1. hydroxylated α-Al2O3(0001), with 15.3 bridging OH per nm², surface O atom (bonded to H and 2 Al, and to Hf of the adsorbate; donating 2 H bonds to O; 0.2 Å above the adsorbate-free surface's top heavy atom) beside intact adsorbed Hf(OEt)4, coverage 0.73 per nm²: r2SCAN ΔSCF on r2SCAN+rVV10 geometries (remark: its lab check passed, but had no case like this) O 1s binding energy (referenced to the vacuum level of the adsorbate-free surface, calibrated to one measured line) 536.08 eV, EB(O 1s) − EB(substrate O 1s) 1.84 eV, initial-state term of ΔEB(O 1s) relative to the substrate line 1.55 eV, relaxation contribution to the O 1s chemical shift with respect to the substrate peak 0.29 eV
2. hydroxylated α-cristobalite SiO2(101) (single silanols, 4.9 OH/nm²), surface O atom (bonded to Si, and to Ga of the adsorbate; 0.3 Å below the adsorbate-free surface's top heavy atom) beside the adsorbed product of the step O-GaMe2* + H2O → O-GaMe(OH)* + CH4 (earlier: GaMe3 binds at O-H and loses Me as CH4), surface coverage 0.61 nm⁻²: PBEsol ΔSCF on r2SCAN+rVV10 geometries (remark: its lab check passed, but had no case like this; the product may have lower forms) O 1s binding energy (referenced to the vacuum level of the adsorbate-free surface, calibrated to one measured line) 536.75 eV, EB(O 1s) − EB(substrate O 1s) -1.19 eV
3. OH-terminated amorphous HfO2 (6.7 OH nm⁻²), surface O atom (bonded to 2 H and Hf; donating an H bond to O; 1.1 Å below the adsorbate-free surface's top heavy atom) beside intact adsorbed TaCl5, surface coverage 0.84 nm⁻²: PBEsol ΔSCF on r2SCAN+rVV10 geometries (remark: its lab check passed, but had no case like this; one small patch, and a learned potential made the glass; a bond of the surface opens) O 1s binding energy (referenced to the vacuum level of the adsorbate-free surface, calibrated to one measured line) 537.95 eV, EB(O 1s) − EB(substrate O 1s) 3.44 eV
4. H-terminated Si(100)-(2×1) (one H per dimer atom), O atom (in O2S; bonded to S) of reacted SO2 (inserted into a surface Si-Si bond), surface coverage 0.85 nm⁻²: HSE06 ΔSCF on r2SCAN+rVV10 geometries (remark: its lab check passed, but had no case like this; other products may be lower) O 1s binding energy (referenced to the vacuum level of the adsorbate-free surface, calibrated to one measured line) 535.12 eV
5. amorphous InGaZnO4 with 6.9 OH per nm², surface O atom (bonded to Ga and In, and to Al of the adsorbate; 0.4 Å below the adsorbate-free surface's top heavy atom; one of 2 alike) beside the adsorbed product of the step O-H* + O-AlMe2* → (O)2AlMe* + CH4 (earlier: AlMe3 monomer binds at O-H and loses Me as CH4), coverage 0.86 per nm²: PBEsol ΔSCF on r2SCAN+rVV10 geometries (remark: its lab check passed, but had no case like this; one small patch, and a learned potential made the glass; the surface is metastable, as it has a lower form; the product may have lower forms) O 1s binding energy (referenced to the vacuum level of the adsorbate-free surface, calibrated to one measured line) 535.47 eV, EB(O 1s) − EB(substrate O 1s) 0.83 eV